Simulation summary

the reaction Ru(cod)(CO)3* → Ru(cyclo[CCH2CH2CHCHCH2CH2CH])(CO)3* + H* on Ru(0001) precovered with 10.1 H per nm² (1.59 nm² cell, cod: 1,5-cyclooctadiene) was studied in r2SCAN+rVV10//rev-vdW-DF2 (remark: the same calculation in rev-vdW-DF2 missed its lab check on clean surfaces' barriers; a bond is so stretched that an adsorbate may be little more than its pieces; a ligand is bound by another atom than usual; the barrier may be far too high, as the path may not begin at the reactant's lowest pose; the search may have missed a lower arrangement of the layer; only an estimate, as no saddle converged), where its activation barrier from the adsorbed reactant equals 0.41 eV.
Within optB88-vdW//rev-vdW-DF2, the bond scission of adsorbed CHCCHCHO that gives CHCHCCH* and O* on rhodium (100) (remark: the same calculation in rev-vdW-DF2 missed its lab check) is found to have an activation barrier from the adsorbed reactant of 1.09 eV.
the reaction Al(CH3CH(CH2)CH3)2(dmap)* → Al(CH3CH(CH2)CH3)(dmap)* + CH3CH(CH2)CH3* on Al-terminated NiAl(100) (dmap: 1-dimethylamino-2-propoxide) was studied in optB88-vdW//rev-vdW-DF2 (remark: the same calculation in rev-vdW-DF2 missed its lab check), where its activation barrier from the adsorbed reactant equals 0.46 eV and its energy of the transition state relative to the gas-phase reactant equals -2.36 eV.
the reaction Mo(CH2CHCH2)Cp(CO)2* → MoCp(CO)2* + CH2CHCH2* on Mo(110) precovered with 11.4 O per nm² (in-plane cell area 1.75 nm²) was studied in r2SCAN+rVV10//rev-vdW-DF2 (remark: the same calculation in rev-vdW-DF2 missed its lab check on clean surfaces' barriers; the layer rearranges into a higher form than its reference, and a lower one may exist; the layer has a lower arrangement that the search missed), where its activation barrier from the adsorbed reactant equals 0.32 eV.
Within r2SCAN+rVV10//rev-vdW-DF2, the reaction cyclo[CH(SiCl3)CHCHCHCH]* → (Cp)* + SiCl3* on Si/Ti-terminated Ti5Si3(0001) (remark: the same calculation in rev-vdW-DF2 missed its lab check; run without spin, with rev-vdW-DF2's change with spin added; the program warned about an electronic state; only an estimate, as no saddle converged; further bonds break past the saddle) is found to have an activation barrier from the adsorbed reactant of 0.66 eV and an energy of the transition state relative to the gas-phase reactant of -1.72 eV.
the reaction SiH2I2* → SiHI2* + H* on Si-terminated PtSi(011) (axes b < a < c) precovered with 3.8 CH3 per nm² (in-plane cell area 1.58 nm²) was studied in r2SCAN+rVV10//rev-vdW-DF2 (remark: the same calculation in rev-vdW-DF2 missed its lab check on clean surfaces' barriers), where its activation barrier from the adsorbed reactant equals 0.20 eV and its reverse activation barrier from the separately adsorbed products equals 1.85 eV.
the formation of CoCl* and Cl* from CoCl₂* on the Co/Si-terminated CoSi(100) slab with I preadsorbed at an areal density of 5.1 nm⁻² (in-plane cell area 1.17 nm²) was studied in rev-vdW-DF2 (remark: this method missed its lab check on clean surfaces' barriers; the layer rearranges into a higher form than its reference, and a lower one may exist; the search may have missed a lower arrangement of the layer), where its activation barrier from the adsorbed reactant equals 0.49 eV, its reverse activation barrier from the separately adsorbed products equals 0.49 eV, its energy of the transition state relative to the gas-phase reactant equals -1.54 eV and its energy of the transition state less that on the clean surface, both relative to the gas equals 1.79 eV.
the elementary step HfH(NH₂)F* → HfHF* + NH₂* on HfN(100) with mixed Hf/N termination was studied in RPBE//rev-vdW-DF2, where its activation barrier from the adsorbed reactant equals 1.18 eV.
the reaction cyclo[C(CH3)N(CH3)SiH2N(CH3)]* → SiH2N(C(CH3)(NCH3))(CH3)* on Ni/Si-terminated NiSi(010) (axes b < a < c) was studied in RPBE//rev-vdW-DF2, where its activation barrier from the adsorbed reactant equals 0.44 eV.
Within optB88-vdW//rev-vdW-DF2, the reaction Ir(C2H4)2(acac)* → Ir(C2H4)2* + acac* on Ir(111) precovered with 5.6 NH per nm² (1.61 nm² cell, acac: acetylacetonate) (remark: the same calculation in rev-vdW-DF2 missed its lab check on clean surfaces' barriers; the layer has a lower arrangement that the search missed; the search may have missed a lower arrangement of the layer) is found to have an activation barrier from the adsorbed reactant of 0.47 eV, an energy of the transition state relative to the gas-phase reactant of -0.94 eV and an energy of the transition state less that on the clean surface, both relative to the gas of 1.08 eV.
Within RPBE//rev-vdW-DF2, the reaction CH2CNCH2* → CH2NCCH* + H* on Al/Cu-terminated η2-CuAl(001) (axes b < c < a) is found to have an activation barrier from the adsorbed reactant of 1.71 eV.
the reaction Co(CH3C(CH2)CH3)(tmeda)Cl* → Co(tmeda)Cl* + CH3C(CH2)CH3* on Al/Co-terminated CoAl(110) (tmeda: tetramethylethylenediamine) was studied in optB88-vdW//rev-vdW-DF2 (remark: the same calculation in rev-vdW-DF2 missed its lab check; a bond is so stretched that an adsorbate may be little more than its pieces), where its activation barrier from the adsorbed reactant equals 0.64 eV.